Simulation summary

With r2SCAN-D4/SMD//B3LYP-D4 with no outer waters, we obtain for the aqueous conversion of [MoO3(C2H3O2)]⁻ (tetrahedral, singlet, ligand bound by 1 carboxyl O) to [MoO2(C2H3O2)(OH)2(H2O)]⁻ (octahedral, singlet, ligand bound by 1 carboxyl O) (balanced by liquid water; ligand, in any protonation state: acetate) (remark: not checked against measurements) a standard-state Gibbs free energy change (25 °C) of 8.5 kJ mol⁻¹.

With PBE0-D3(BJ)/SMD//B3LYP-D4 with no outer waters, we obtain for the aqueous conversion of [Ge(HPO4)(OH)4]²⁻ (trigonal bipyramidal, singlet, ligand bound by 1 phosphoryl O, protonated at phosphoryl O) to [Ge(HPO4)(OH)4(H2O)]²⁻ (octahedral, singlet, ligand bound by 1 phosphoryl O, protonated at phosphoryl O) (balanced by liquid water; ligand, in any protonation state: phosphate) (remark: not checked against measurements) a standard-state Gibbs free energy change (25 °C) of 28.9 kJ mol⁻¹.

With PBE0-D3(BJ)/SMD//B3LYP-D4 with no outer waters, we obtain for the aqueous conversion of [Co(C2H6O7P2)(H2O)4]⁺ (octahedral, singlet, ligand bound by 2 phosphoryl O, protonated at alcohol O and phosphoryl O ×2) to [Co(C2H6O7P2)(H2O)3]⁺ (octahedral, quintet, ligand bound by 1 alcohol O and 2 phosphoryl O, protonated at phosphoryl O ×3) (balanced by liquid water; ligand, in any protonation state: 1-hydroxyethane-1,1-diphosphonate) (remark: not checked against measurements) a standard-state Gibbs free energy change (25 °C) of -23.2 kJ mol⁻¹.

Calculations on the aqueous conversion of [RuF(OH)(H2O)4]²⁺ (octahedral, triplet) to [RuF(OH)(H2O)4]²⁺ (octahedral, singlet) with ωB97M-V/SMD//B3LYP-D4 with no outer waters (remark: not checked against measurements) yield a standard-state Gibbs free energy change (25 °C) of 29.7 kJ mol⁻¹.

Calculations on the aqueous conversion of [Hf(C2O4)(OH)2(H2O)3] (pentagonal bipyramidal, singlet, ligand bound by 2 carboxyl O) to [Hf(C2O4)(OH)2(H2O)4] (dodecahedral, singlet, ligand bound by 2 carboxyl O) (balanced by liquid water; ligand, in any protonation state: oxalate) with ωB97M-V/SMD//B3LYP-D4 with no outer waters (remark: not checked against measurements) yield a standard-state Gibbs free energy change (25 °C) of 28.7 kJ mol⁻¹.

With ωB97M-V/SMD//B3LYP-D4 with 12 explicit outer waters and a learned potential's vibrations, we obtain for the aqueous conversion of [GaCl3(H2O)] (tetrahedral, singlet) to [GaCl3(H2O)2] (trigonal bipyramidal, singlet) (liquid water as the balancing species) (remark: not checked against measurements; unsure by about 10 kJ/mol) a standard-state Gibbs free energy change (25 °C) of 0.0 kJ mol⁻¹.

Calculations on the aqueous conversion of [TiO(C2H3O2)(H2O)4]⁺ (distorted pentagonal bipyramidal, singlet, ligand bound by 2 carboxyl O) to [Ti(C2H3O2)(OH)2(H2O)2]⁺ (octahedral, singlet, ligand bound by 2 carboxyl O) (balanced by liquid water; ligand, in any protonation state: acetate) with r2SCAN-D4/SMD//B3LYP-D4 with no outer waters (remark: not checked against measurements) yield a standard-state Gibbs free energy change (25 °C) of -4.4 kJ mol⁻¹.

Calculations on the aqueous conversion of [YF5(H2O)]²⁻ (octahedral, singlet) to [YF5]²⁻ (trigonal bipyramidal, singlet) (balanced by liquid water) with PBE0-D3(BJ)/SMD//B3LYP-D4 with no outer waters (remark: not checked against measurements) yield a standard-state Gibbs free energy change (25 °C) of -1.4 kJ mol⁻¹.